Computed values

BaAu3Ga2 (P6/mmm), neutral Ga(Ba), 36-atom cell by r2SCAN+SOC -> density of electronic states g(E) within roughly 0.4 eV on either side of the Fermi level 0.378 states/eV per atom
Nb2RuSi2(100) slab (P4/mbm), 12.1 Å film by mBEEF (remark: doubtful: it includes the strain energy of another functional's geometry) -> specific surface energy 2.70 J/m2
NaAlSe2(001) slab (C2/m), 11.3 Å film by DFT (PBEsol) -> ionisation energy 6.24 eV
SrVO3(010) slab (P21/m), 5.9 Å film by DFT (PBEsol) -> ionisation energy 2.83 eV
Mn3B2 (P4/mbm), (101) surface, 6.4 Å film by PET-OMat-S (machine-learned potential) -> specific surface energy 3.10 J/m2
EuHgPb(10-10) slab (P63mc), 8.6 Å film by r2SCAN meta-GGA -> magnetization M 2.41 Bohr magnetons per atom
IrGe2 (Fm-3m), Sb substituting for Ge, 1 in 16 by rev-vdW-DF2 (remark: doubtful: it includes the strain energy of another functional's geometry) -> energy of substitution 0.27 eV
Co3PtPd2, (100)-cut slab, about 11 Å thick (on the ordered crystal's own axes), with Ir for the outermost Pd by r2SCAN meta-GGA -> magnetization M 1.28 Bohr magnetons per atom